DFT results

Crystal, Case, Theory, Remark, Result
amorphous In-Ga-Zn oxide (In:Ga:Zn = 1:3:2), "Ga atom (bonded to 4 O at 1.81 to 1.88 Å) (the highest in coupling of 3 such), defect-free, quenched sample 6", LAK on r2SCAN geometries, such values missed their lab check; a learned potential made the glass, C_Q (e²qQ/h) of ⁷¹Ga 19.6 MHz
amorphous In-Ga oxide (In:Ga = 1:5), "Ga atom (bonded to 5 O; 3.41 Å from the defect) at an O vacancy with one H 3.2 Å away (charge -1; as H on metal; the missing O was bonded to 3 Ga; the metals nearest to the vacant site are Ga at 1.6 Å, In at 1.8 Å, Ga at 2.1 Å, Ga at 3.1 Å and Ga at 3.4 Å)", DFT-r2SCAN, "such values missed their lab check; a learned potential made the glass; metals trap two of the electrons, and in HSE06 such forms are almost never as stable as charge +1", C_Q (e²qQ/h) of ⁷¹Ga 12.4 MHz; quadrupolar asymmetry 0.84